Calculations on Mg6PtAg2 (10-10) (P-3m1, trigonal) (4.1 Å film) with DFT (r2SCAN) (remark: doubtful) yield an E_vac − EF of 3.4 eV.